First-principles data

* wurtzite InN (P63mc), Rh on In's site, with chemical potentials relative to the elements of -1.58 eV for Rh and 0 eV for In: r2SCAN with HSE06 band edges + a hydrogenic model with r2SCAN's band mass (remark: an unsure finite-size correction; not checked against measurements) ΔEf(q = +1) with the Fermi energy at the VBM 3.21 eV, ΔEf(q = 0) with the Fermi energy at the VBM 3.88 eV
* gas-phase protolysis Pt(CH3O)(MeCp)(CH3)2 + CH3OH → Pt(CH3O)2(MeCp)(CH3) + CH4: PBE0-D3(BJ)//ωB97X-D3(BJ) (remark: the same calculation in ωB97M-V missed its lab check on transition metals' reaction enthalpies) enthalpy change of the reaction at 298 K 26.6 kJ mol⁻¹